Q: What does optB88-vdW give for InSb2Te (space group P-1) (-1.5% biaxial strain in the (010) plane)?
A: The calculated Eg is 0.00 eV.

Q: What does r2SCAN+SOC give for Hf2W2CN2 (space group Imm2)?
A: The atomic volume is 12.1 Å³/atom.